compound; system; method; remark; relative contribution of the named vibration to the band [%]
α-cristobalite SiO2(101) with 4.9 single silanols per nm²; band of the Si-O stretch of OH bonded to Al and Si (one mode per cell) at the reacting site before the step Al-O-H* + Hf(NMe2)4 → Al-O-Hf(NMe2)3* + HNMe2 (earlier: AlMe3 monomer binds at O-H and loses Me as CH4, then H2O replaces the grafted group's Me with OH, releasing CH4 (twice)), 1.6 nm² cell; r²SCAN+rVV10; less sure, as it couples to atoms that were held; 79
β-Si3N4(0001) with surface densities of 6.0 nm⁻² for NH2 and 6.0 nm⁻² for NH; "band of the scissor of NH2 bonded to Hf and Si (mixed with the scissor of NH2 bonded to Hf; scissor of NH2 bonded to Si; 2 modes per cell) at the reacting site after the step N-HfCl(NH2)2* + NH3 → N-Hf(NH2)3* + HCl (earlier: HfCl4 binds at N-H and loses Cl as HCl, then NH3 replaces the grafted group's Cl with NH2, releasing HCl (twice)), 1.5 nm² cell"; r²SCAN+rVV10; the product may have lower forms; 52
adsorbate-free Mo(110); "band of the up-and-down vibration of H bonded to three Mo (mixed with the in-plane vibration of H bonded to three Mo; one mode per cell) at the reacting site after the step N2H4 → NHNH2* + H* (N2H4 dissociates at a bond to H), 1.1 nm² cell"; r²SCAN+rVV10; the product may have lower forms; 66
Cl-covered Si(001)-2×1; "band of the symmetric Si-Cl stretch of Cl bonded to Si (mixed with the Si-Si stretch of Si bonded to three Cl and Si; motion of the slab's own bonds; one mode per cell) at the reacting site after the step SiCl2(g) + Cl* → SiCl3* (at a surface Si atom), 2.4 nm² cell"; r²SCAN+rVV10; "the product may have lower forms; less sure, as it couples to atoms that were held"; 48
a-InGaZnO4 surface at a coverage of 6.9 OH/nm²; "band of the rock of CH3 bonded to C (mixed with the C-C stretch of CH3 bonded to C; the lower in wavenumber of 2 such; one mode per cell) at the reacting site before the step O-H* + O-SiH2(NEt2)* → (O)2SiH2* + HNEt2 (earlier: SiH2(NEt2)2 binds at O-H and loses NEt2 as HNEt2), 1.2 nm² cell"; r²SCAN+rVV10; one small patch, and a learned potential made the glass; 53